Simulation summary

formula & symmetry & theory & hyperbolic bandwidth [eV] & interband ε$_{2}$ averaged over 800–2500 nm \\
\hline
Zr$_{2}$TiAgO & #123 & DFT-r2SCAN & 0.00 & 36 \\
Y$_{6}$Rh$_{5}$Pd & #65 & DFT-r2SCAN & 0.00 & 34 \\
Ba2In6Ga3 & P-62m & DFT-r2SCAN & 0.00 & 43 \\
Dy$_{5}$Ni$_{2}$Sb & #140 & DFT-r2SCAN & 0.00 & 38 \\
LaY$_{2}$Ag & #123 & DFT-r2SCAN & 0.00 & 38 \\
Sc$_{4}$GaGeN$_{2}$ & #187 & DFT-r2SCAN & 0.00 & 27 \\
AgZn$_{2}$Al$_{2}$ & #166 & DFT-r2SCAN & 0.00 & 98 \\
ScCo$_{4}$Zn$_{8}$ & #139 & DFT-r2SCAN & 0.00 & 32 \\
LaPd$_{2}$Au$_{3}$ & #191 & DFT-r2SCAN & 0.00 & 56 \\
Zr6TaIr5 & Cmmm & DFT-r2SCAN & 0.00 & 50 \\
Sc$_{3}$Ru$_{4}$Al & #47 & DFT-r2SCAN & 0.00 & 35 \\
RbAu4In2 & I4/mcm & DFT-r2SCAN & 0.00 & 30 \\